At the r2SCAN level, tetragonal Cu4Y [I4/mmm] shows a shear modulus G of 15.3 GPa, a modulus of elasticity of 43.8 GPa, a Poisson's coefficient ν of 0.43, a D_calc of 7.49 g/cc, a K of 110 GPa and a Ranganathan–Ostoja-Starzewski anisotropy index of 17.
According to r2SCAN+U, CuMgMn3O8 [Cm] has a volume of 10.8 Å³ per atom.
According to r2SCAN, trigonal Al6Mg2Rh [P-3m1] has a CIE L* of 83, a redness (a*) of 0.00, a CIELAB b* of 0.00 and a C* value in CIELAB color space of 0.00.
At the r2SCAN level, Nd3NiGaS7 [P63] shows an electron DOS mass mde of 5.6 m_e, a NC (300 K) of 3.4e+20 per cm³, an energy of the next same-spin conduction band above the lowest conduction band of 0.00 eV, an effective mass (holes) of 2.6 m_e, a hole DOS effective mass of 6.9 m_e and a Nv at 300 K of 4.6e+20 per cm³.
According to r2SCAN, tetragonal La2MgRh2 [P4/mbm] has an EFG tensor eigenvalue Vzz for La of 5.57 ×10²¹ V/m², an electric field gradient asymmetry η at the lanthanum nucleus of 0.75, an abs(CQ) for La of 27.7 MHz, a highest NQR transition frequency for La of 5.59 MHz, an EFG tensor eigenvalue Vzz for Mg of 1.64 ×10²¹ V/m² and an electric field gradient asymmetry η at the magnesium nucleus of 0.00.
At the r2SCAN level, orthorhombic Mo3Nb4Re [Pmmm] shows an energy width ΔE of the hyperbolic window of 0.00 eV and a mean interband ε″ (800–2500 nm) of 34.
According to r2SCAN, CaY2ZrAs4 [P2/m] has a mean interband ε″ (800–2500 nm) of 9.1.
At the r2SCAN level, rhombohedral Au6Sr2Zn3 [R-3c] shows a wavelength at the reflectance minimum of 690 nm and a reflectance at the dip of 60 %.
At the r2SCAN level, AgCu3S3 [R-3] shows an interband contribution to ε2 at 3 eV of 2.7 and an interband contribution to ε2 at 5 eV of 4.9.
According to r2SCAN, Mg2AgSn [P4/mmm] has an EFG tensor eigenvalue Vzz for Sn of -9.67 ×10²¹ V/m² and an electric field gradient asymmetry η at the tin nucleus of 0.00.
According to r2SCAN, orthorhombic Au2In8Pt3 [Cmmm] has a real part of the dielectric constant at a wavelength of 633 nm of -10 and an ε2 at 633 nm of 21.
According to r2SCAN, LaY5Al3 [P-62m] has an EFG tensor eigenvalue Vzz for La of 10.0 ×10²¹ V/m², an electric field gradient asymmetry η at the lanthanum nucleus of 0.00, an abs(CQ) for La of 50.0 MHz and a highest NQR transition frequency for La of 10.7 MHz.
According to r2SCAN, tetragonal AuHfLi [P4/nmm] has a ΔHf of -0.46 eV/atom.
At the r2SCAN with spin–orbit coupling level, tetragonal Br2F2HgK2 [I4/mmm] shows a SOC-induced valence-band spin splitting of 0.00 meV, a valence-band spin-splitting strength αv of 0.00 eV Å, a conduction-band spin splitting of 0.00 meV and a conduction-band spin-splitting constant α of 0.00 eV Å.
At the r2SCAN level, monoclinic O4PPu [P21/c] shows an energy above the hull (EAH) of 0.0 meV atom⁻¹, an energy of cohesion of 6.10 eV/atom, a D_calc of 7.62 g/cc and a ΔEf with SOC of -3.075 eV/atom. When it is measured, the density is 7.55 g/cm³ (monoclinic).
At the r2SCAN level, tetragonal AuPt2W [P4/mmm] shows an unscreened Drude plasma frequency ħω_p of 6.07 eV, a minimum principal-axis bare plasma energy ħω_p,min of 5.62 eV, a LSPR quality factor −ε′/ε″ (λ = 633 nm) of 0.29, an opaque-surface solar absorptance α_sol of 34 %, a luminous transmittance of a 10 nm thick film of 18 % and an energy width ΔE of the hyperbolic window of 0.00 eV.